First-principles data

LDA gives IrO₃ (P6₃22) a near-Fermi-level density of states (DOS, window half-width ≈ 0.2 eV) of 0.601 states/eV per atom.
r2SCAN-L predicts that TaNi₂ (Immm) has a near-Fermi-level density of states (DOS, window half-width ≈ 0.2 eV) of 0.430 states/eV per atom and an average electron speed at the Fermi level of 4.183 10⁵ m/s.